## ZnSe [F-43m], on the lattice of ZnS
DFT-PBE results
electron effective mass: 0.12 m_e
observed: unstrained ZnSe (zincblende): electron mass 0.17 m_e (density-of-states)

## 1T-SnS₂, biaxially strained by -1.5% in the (0001) plane
PBE+D3(BJ) results
electron effective mass: 0.38 m_e

## zinc-blende AlP
WC results
electron effective mass: 0.32 m_e

## Na2Te [Fm-3m]
GLLB-SC results
electron effective mass: 0.28 m_e

## YGaN2 [P-4m2], -1% biaxial strain in the (001) plane
DFT-PBEsol results
electron effective mass: 0.23 m_e

## AlInN₂ [No. 166]
WC results
remark: doubtful
electron effective mass: 0.32 m_e

## cubic InP [No. 216]
r2SCAN+SOC results
electron effective mass: 0.08 m_e
observed: electron mass 0.077 m_e (zincblende, 300 K)

## cubic AlN [No. 216]
DFT-PBEsol results
electron effective mass: 0.37 m_e

## rock-salt SrSe [Fm-3m], -1.6% uniaxial strain along [110]
DFT-PBE results
remark: doubtful
electron effective mass: 0.38 m_e

## MgZn₂O₃ [No. 139], ε_[001] = -1.5%, uniaxial
MS2 results
electron effective mass: 0.23 m_e

## Ga₂AlAs₂Sb [No. 119]
DFT-PBE results
electron effective mass: 0.04 m_e

## zinc-blende BP [No. 216], biaxially strained by -3% in the (111) plane
PBE+D3(BJ) results
electron effective mass: 0.36 m_e
observed: unstrained BP (zincblende, F-43m): electron mass 0.67 m_e (300 K)

## BInN₂ [No. 122]
rev-vdW-DF2 results
electron effective mass: 0.31 m_e

## alpha-LiFeO2-type LiInO₂, biaxially strained by -1% in the (001) plane
PBE+D3 results
electron effective mass: 0.28 m_e

## Y₂InN₃ [No. 164], in the unit cell of Sc₂InN₃
SCAN results
electron effective mass: 0.41 m_e

## HAlO₂ [No. 31]
DFT-PBE results
electron effective mass: 0.39 m_e

## SrCAs₂ [No. 166]
DFT-PBEsol results
electron effective mass: 0.20 m_e

## wurtzite CdSe [No. 186], P = 4 GPa
DFT (LDA) results
electron effective mass: 0.06 m_e
observed: CdSe (P63mc) at ambient pressure: electron mass 0.13 m_e (at Γ)

## anatase TiO₂ [No. 141], biaxially strained by +1% in the (001) plane
DFT-r2SCAN results
electron effective mass: 0.62 m_e
observed: unstrained TiO2 (anatase, I41/amd): electron mass 1 m_e (approximate)

## CdTe [Cmc21]
PBE+D3 results
electron effective mass: 0.07 m_e
observed: CdTe (F-43m): electron mass 0.0963 m_e

## cubic diamond (C), biaxially strained by +2% in the (001) plane
DFT (LDA) results
electron effective mass: 0.40 m_e
observed: unstrained C (diamond, Fd-3m): electron mass 0.386 m_e (single crystal, conductivity, time-resolved cyclotron resonance)

## SiC [P-6m2]
DFT-PBEsol results
electron effective mass: 0.38 m_e
observed: SiC (phase not stated): electron mass 0.6 m_e

## zinc-blende AlAs [F-43m], -3% uniaxial strain along [111]
DFT (LDA) results
electron effective mass: 0.38 m_e
observed: unstrained AlAs (zinc blende, F-43m): electron mass 0.71 m_e (density-of-states)

## GeS₂ [No. 122], in the unit cell of GeSe₂
DFT-PBEsol results
electron effective mass: 0.55 m_e